Simulation summary

We ran EAM (force field) on Fe3Ni2Pt4 (space group Imm2) and found that its V/N is 12.5 A^3/atom.

When Y3ZnGa2 (space group P4/mmm) is calculated with GGA-PBEsol, the V/N is 21.9 A^3/atom.